Within rev-vdW-DF2, Al(CH₃)₂Cl(ads) on Al₃Ta(110) (Al-term., 8.6 CH₃/nm² preadsorbed) (in-plane cell area 1.4 nm²) (remark: the layer has a lower arrangement that the search missed) is found to have a longest Al-C bond length in the adsorbate of 1.96 Å and an Al-Cl bond length of the adsorbed species of 2.16 Å.